Compound; Space group; Functional; Longitudinal speed of sound in a polycrystal [km/s]; Transverse speed of sound in a polycrystal [km/s]; Elastic Debye temperature [K]
Ca-Zn-Cd compound Ca₃Zn₂Cd₂; Immm; DFT-PBEsol; 3.707; 2.017; 228.8
ordered Mg₀.₅Cd₀.₂₅Zn₀.₂₅Te; Cm; DFT-PBEsol; 3.513; 1.705; 179.3
Hf4Zr2S3; P-1; DFT-PBEsol; 4.755; 2.452; 306.0
manganese vanadium sulfide Mn₂VS₄; C2/m; DFT-PBEsol; 5.839; 3.551; 481.9